{"formula": "Ta2WO8", "sg": "P1", "case": "on the lattice of V2WO8", "xc": "DFT-PBEsol", "average nearest-neighbor distance [Å]": 1.821, "average distance from the Ta site to its 2 nearest neighbors [Å]": 1.841}
{"formula": "LiCd₂GaS₄", "sg": "I-4", "case": "+4.5% biaxial strain in the (001) plane, other dimensions held", "xc": "DFT-HSE06", "average nearest-neighbor distance [Å]": 2.429, "shortest bond length from S to its first coordination sphere [Å]": 2.332, "longest S–X distance (X = first-shell neighbor) [Å]": 2.635}
{"formula": "Mo₇Cu", "sg": "I4/mmm", "case": "on the lattice of V7Cu", "xc": "DFT-r2SCAN", "average nearest-neighbor distance [Å]": 2.561, "average distance from the Mo site to its 8 nearest neighbors [Å]": 2.570}
{"formula": "Al₅GaP₅As", "sg": "Pmm2", "case": "+4.5% shear strain between [001] and [010]", "xc": "DFT-HSE06", "average nearest-neighbor distance [Å]": 2.362, "shortest bond length from Ga to its first coordination sphere [Å]": 2.357, "longest Ga–X distance (X = first-shell neighbor) [Å]": 2.400}
{"formula": "NaAlSiO₄", "sg": "I-4", "case": "on the lattice of AgAlSiO4", "xc": "DFT-PBEsol", "average nearest-neighbor distance [Å]": 1.758, "average distance from the Na site to its 4 nearest neighbors [Å]": 2.379}
{"formula": "Pt7Ni5", "sg": "Pmm2", "case": "+2% biaxial strain in the (010) plane, other dimensions held", "xc": "DFT-PBEsol", "average nearest-neighbor distance [Å]": 2.597, "shortest bond length from Ni to its first coordination sphere [Å]": 2.570, "longest Ni–X distance (X = first-shell neighbor) [Å]": 2.763}
{"formula": "Nb₂PtPd₃", "sg": "Pmm2", "case": "+1.5% biaxial strain in the (100) plane, other dimensions held", "xc": "DFT-r2SCAN", "average nearest-neighbor distance [Å]": 2.818, "shortest bond length from Pt to its first coordination sphere [Å]": 2.814, "longest Pt–X distance (X = first-shell neighbor) [Å]": 2.876}
{"formula": "stannite-type Cu₂CdGeTe₄", "case": "+2.4% biaxial strain in the (001) plane, other dimensions held", "xc": "DFT-r2SCAN", "average nearest-neighbor distance [Å]": 2.658, "shortest bond length from Cu to its first coordination sphere [Å]": 2.616, "longest Cu–X distance (X = first-shell neighbor) [Å]": 2.616}
{"formula": "HfPt₄Se₇Te₃", "sg": "P3m1", "case": "on the lattice of HfSn4Se7Te3", "xc": "r2SCAN+rVV10", "average nearest-neighbor distance [Å]": 2.612, "average distance from the Pt site to its 6 nearest neighbors [Å]": 2.598}
{"formula": "weberite Na₂NiCrF₇", "case": "-1.5% biaxial strain in the (001) plane, other dimensions held", "xc": "DFT-r2SCAN", "average nearest-neighbor distance [Å]": 1.981, "shortest bond length from Cr to its first coordination sphere [Å]": 1.898, "longest Cr–X distance (X = first-shell neighbor) [Å]": 1.928}
{"formula": "laitakarite (Bi₄Se₃)", "case": "+2% biaxial strain in the (10-10) plane, other dimensions held", "xc": "r2SCAN+D3(BJ)", "average nearest-neighbor distance [Å]": 2.951, "shortest bond length from Bi to its first coordination sphere [Å]": 2.886, "longest Bi–X distance (X = first-shell neighbor) [Å]": 3.112}
{"formula": "YPtAlGe", "sg": "Cmcm", "case": "-4.5% biaxial strain in the (001) plane, other dimensions held", "xc": "DFT-r2SCAN", "average nearest-neighbor distance [Å]": 2.546, "shortest bond length from Ge to its first coordination sphere [Å]": 2.368, "longest Ge–X distance (X = first-shell neighbor) [Å]": 2.397}